First-principles data

He migration by the interstitial mechanism in Ta (space group P42/mnm) was studied in r²SCAN (remark: not checked against measurements), where its 3D migration energy barrier Em without zero-point correction equals 0.51 eV and its zero-point-corrected energy barrier to three-dimensional migration equals 0.52 eV.

A surface Ti atom (bonded to 5 N, and to S of the adsorbate; 0.1 Å below the adsorbate-free surface's top heavy atom) beside intact adsorbed SO2 on bare (100) face of TiN (surface coverage 0.86 nm⁻²) was studied in RPBE ΔSCF on r2SCAN+rVV10 geometries (remark: its lab check passed, but had no case like this), where its XPS chemical shift of Ti 2p3/2 from the substrate component equals 0.01 eV.

Within HSE06-D3(BJ)//r2SCAN+rVV10, the reaction AlCl3(g) → AlCl2* + Cl* (dissociative adsorption; AlCl2 goes to the In atom and Cl to the N atom) at two bonded surface atoms (bare In and bare N) on adsorbate-free InN(112̄0) (lateral cell area of 1.40 nm²) (remark: not checked against measurements) is found to have an adsorption energy prior to reaction, negative for binding of -4.12 eV and an energy of reaction, from isolated reactants to product of -1.19 eV.

Within RPBE on rescaled r2SCAN geometries, a free-standing [101̄0] NW (diameter 0.58 nm) of NbSi₂ (space group P6₂22, #180) (15 atoms/cell, cell formula Nb₅Si₁₀) (remark: not checked against measurements; partly reconstructed from the ideal cut) is found to have an energy ΔE above the bulk crystalline phase (T = 0 K) of 1.148 eV/atom and a surface excess energy based on nominal area at 0 K of 1.79 J/m^2.

a single C atom inserted into amorphous Ti₄₇N₃₃O₂₀ (avg. over cells, w/o ZPE) was studied in RPBE on rescaled r2SCAN geometries (remark: not checked against measurements; a site's energy may be too low, if the glass itself settled; a most stable site has a host atom moved to another place, and a lower one may have been missed; an unconverged hop may be higher; the chain of hops may not join up in DFT; for H in metallic glasses such barriers are mostly above the measured ones; a learned potential made the glass), where its diffusion barrier equals 4.11 eV.

O-doped AlN (P63mc, 1.39% of N sites substituted, 6.7×10²⁰ cm⁻³) (neutral dopants on a regular lattice, r2SCAN cell of the dopant-free crystal, SOC off) was studied in TASK on r2SCAN geometries (remark: not checked against measurements; the Fermi level is uncertain; the sampled k-points may miss some valleys), where its Fermi level relative to the conduction band minimum equals 0.708 eV.

Within HSE06 ΔSCF on r2SCAN+rVV10 geometries, a C atom (bonded to 2 H, C and Ga; one of 2 alike) of intact adsorbed GaEt3 on bare monoclinic HfO2(001) (coverage 0.95 per nm²) (remark: its lab check passed, but had no case like this; the surface is metastable, as it has a lower form) is found to have an EB(C 1s) (adsorbate-free surface E_vac = 0, calibrated to one experimental line) of 288.91 eV.

An O atom (bonded to 3 Al at 1.81 to 1.87 Å; 2.6 Å from the defect's centre; 1.5 Å into the amorphous Al2O3 from the interface) at an O vacancy with added F (charge +1; 1.0 Å into the amorphous InGaZn4O7 from the interface) in a stack of amorphous Al2O3 on amorphous InGaZn4O7 was studied in HSE (remark: one small model of the interface; includes a wider rearrangement of the stack), where its ground-state intrinsic atomic orbital charge q_IAO of O equals -0.89 e.

Ti on Si's site next to interstitial H in beta-Si3N4 (space group P63/m) (net spin 0 μB at charge -1 and 1 μB at charge -2) was studied in r²SCAN (remark: such energies were too low in their lab check), where its Eem^vert (e⁻ capture, initial q = -1) equals 0.12 eV, its vertical optical transition energy for electron ionization at q = -2 equals 1.57 eV, its vertical emission energy for radiative capture of a hole by the defect in charge state -2 equals 3.42 eV and its vertical hole photoionization energy of the defect in charge state -1 equals 4.87 eV.

Within GGA-PBEsol, ZnO (space group P6₃mc, #186) (wurtzite-type, uniaxial deformation normal to (112̄0) without Poisson relaxation) (remark: not checked against measurements; in r2SCAN an instability sets in before the peak) is found to have a σ_ideal (uniaxial strain, first true-stress peak) of 26.3 GPa and an engineering strain at the peak of the tensile stress–strain curve of 21 %.

(Y, W)-codoped t-ZrO₂ (P42/nmc) with dopants on 6.25% and 3.12% of cation sites, respectively (stress-free, Zr₂₉Y₂WO₆₄ SQS supercell, one configuration) was studied in r2SCAN+rVV10 (remark: this method missed its lab check), where its one third of the trace of the static dielectric tensor at fixed strain equals 38.9, its smallest principal static relative permittivity, strain-clamped equals 22.1, its intermediate principal component of the static permittivity tensor (clamped) equals 43.6 and its largest eigenvalue of the static dielectric tensor at fixed strain equals 51.1.

Interstitial As in rhombohedral Bi2Se3 (space group R-3m) was studied in r2SCAN+rVV10 with HSE06 band edges (remark: a lower state may be missing; a further charge may be stable; a charge may not be stable; this method missed its lab check), where its q_max (stable charge states) equals 3 e and its lower end of the stable charge-state range equals -1 e.